First-principles data

At the RPBE ΔSCF on r²SCAN+rVV10 geometries level, an O atom (bonded to C, and to Ti of the surface) of intact adsorbed MeCHO on bare TiN(100) (coverage 0.86 per nm²) (remark: not checked against measurements) shows a core-level O 1s binding-energy shift (relative to O bonded to C in gaseous MeCHO, after adding the adsorbate-free surface's work function) of -5.33 eV.
According to HSE06 ΔSCF on r²SCAN geometries, an O atom (neighbours Ga at 1.87 Å (which has 4 O), Zn at 2.01 Å (4 O), In at 2.14 Å (5 O), In at 2.43 Å (5 O)) in amorphous InGaZnO4 of low density (5.53 g/cm³) (defect-free, quenched sample 4) (remark: not checked against measurements; a learned potential made the glass) has a core-level O 1s binding-energy shift (relative to its element's mean in the defect-free film) of 0.90 eV.
According to r²SCAN ΔSCF on HSE06 geometries, an O atom (bonded to 2 Ge at 1.81 to 1.84 Å and 1 Al at 2.07 Å; at the interface) in a stack of Ge(001)–Al2O3 interface (remark: atoms' shifts narrowly missed their lab check; one small model of the interface) has a core-level O 1s binding-energy shift (relative to the mean line inside the amorphous Al2O3) of -0.03 eV.
According to PBEsol ΔSCF on r²SCAN+rVV10 geometries, an O atom (bonded to C and Si, and to Ir of the surface) of intact adsorbed SiMe3(OMe) on bare Ir(111) (coverage 0.98 per nm²) (remark: not checked against measurements) has a core-level O 1s binding-energy shift (relative to O bonded to C and Si in gaseous SiMe3(OMe), after adding the adsorbate-free surface's work function) of -0.10 eV.
According to LAK ΔSCF on r²SCAN geometries, the O atom (of those within 4 Å) whose 1s level changes most at an O vacancy holding one H (charge +1) in amorphous In-Ga oxide (In:Ga = 2:1) (remark: not checked against measurements; a learned potential made the glass; without the cell's charged background, about 0.2 eV higher per unit of positive charge; some sites include a lasting rearrangement of the glass) has a core-level O 1s binding-energy shift (relative to its element's mean in the defect-free film, mean over 5 sites) of 0.10 eV, a core-level O 1s binding-energy shift (relative to its element's mean in the defect-free film, lowest of 5 sites) of -0.59 eV and a core-level O 1s binding-energy shift (relative to its element's mean in the defect-free film, highest of 5 sites) of 0.48 eV.
At the HSE06 ΔSCF level, an O atom (bonded to 2 Si at 1.62 to 1.63 Å with an angle of 131°; 3.3 Å from the defect's centre; 3.0 Å into the amorphous SiO2 from the interface) at a Si dangling bond (backed by three Si, a model of the Pb1 centre) with added SH (charge 0; 0.4 Å into the amorphous SiO2 from the interface) in a stack of SiO2 on Si(001) (remark: atoms' shifts narrowly missed their lab check; one small model of the interface) shows a core-level O 1s binding-energy shift (relative to the mean line inside the amorphous SiO2 without the defect) of -0.20 eV.
At the r²SCAN ΔSCF level, an O atom (neighbours In at 2.13 Å (which has 5 O), In at 2.24 Å (5 O), In at 2.29 Å (5 O), In at 2.52 Å (6 O); 2.71 Å from the defect) at an O vacancy (charge +2; the missing O was bonded to 3 In; nearest metals In at 2.2 Å, In at 2.4 Å, In at 2.6 Å, In at 3.2 Å and In at 3.6 Å) in amorphous In2O3 (a-In2O3) (remark: not checked against measurements; a learned potential made the glass; without the cell's charged background, about 0.2 eV higher per unit of positive charge) shows a core-level O 1s binding-energy shift (relative to its element's mean in the defect-free film) of 0.22 eV.
According to HSE06 ΔSCF on r²SCAN geometries, an O atom (of a hydroxyl; neighbours In at 2.14 Å (which has 5 O), In at 2.20 Å (6 O), Zn at 2.47 Å (5 O); H at 0.994 Å; 0.99 Å from the defect) at interstitial H (charge +1; as a hydroxyl; nearest metals In at 2.5 Å, In at 2.7 Å, In at 2.7 Å, Zn at 2.8 Å and Zn at 3.0 Å) in a-In–Ga–Zn–O with cation ratio In:Ga:Zn = 5:1:6 (remark: a learned potential made the glass; without the cell's charged background, about 0.2 eV higher per unit of positive charge) has a core-level O 1s binding-energy shift (relative to its element's mean in the defect-free film) of 1.20 eV.
According to HSE06 ΔSCF on r²SCAN geometries, an O atom (neighbours Zn at 1.99 Å (which has 4 O), In at 2.10 Å (5 O), In at 2.15 Å (5 O)) in amorphous ternary oxide containing indium and zinc in a mole ratio of 2 to 1 (defect-free, melt-quenched sample 1) (remark: not checked against measurements; a learned potential made the glass) has a core-level O 1s binding-energy shift (relative to its element's mean in the defect-free film) of -0.03 eV.
At the r²SCAN ΔSCF level, the O atom (of those within 4 Å) whose 1s level changes most at an O vacancy holding one H (charge +1) in amorphous ternary oxide containing gallium and zinc in a mole ratio of 1 to 5 (remark: not checked against measurements; a learned potential made the glass; without the cell's charged background, about 0.2 eV higher per unit of positive charge; some sites include a lasting rearrangement of the glass) shows a core-level O 1s binding-energy shift (relative to its element's mean in the defect-free film, mean over 6 sites) of 0.19 eV, a core-level O 1s binding-energy shift (relative to its element's mean in the defect-free film, lowest of 6 sites) of -0.51 eV and a core-level O 1s binding-energy shift (relative to its element's mean in the defect-free film, highest of 6 sites) of 0.83 eV.
According to r²SCAN ΔSCF on r²SCAN+rVV10 geometries, an O atom (in C2H3O2; bonded to C, and to Hf of the surface) of reacted acetic acid (split into C2H3O2 (on Hf) and H (on O)) on hydroxylated (-111) surface of monoclinic HfO2 (2.3 terminal OH/nm², 2.3 bridging OH/nm², 2.3 H2O/nm²) (θ = 0.76 nm⁻²) (remark: not checked against measurements; other products may be lower) has a core-level O 1s binding-energy shift (relative to O bonded to C in gaseous AcOH) of -1.56 eV, an initial-state part of the O 1s shift (relative to O bonded to C in gaseous AcOH) of 0.27 eV and a final-state (screening) part of the O 1s shift (relative to O bonded to C in gaseous AcOH) of -1.83 eV.
According to RPBE ΔSCF on r²SCAN+rVV10 geometries, an O atom (in C4H10AlO; bonded to C and Al, and to 2 Mo of the surface) of reacted AlMe2(OiPr) (split into C4H10AlO (on Mo) and CH3 (on Mo)) on clean (110) surface of molybdenum (θ = 0.89 nm⁻²) (remark: not checked against measurements; other products may be lower) has a core-level O 1s binding-energy shift (relative to O bonded to C and Al in gaseous AlMe2(OiPr), after adding the adsorbate-free surface's work function) of -0.19 eV.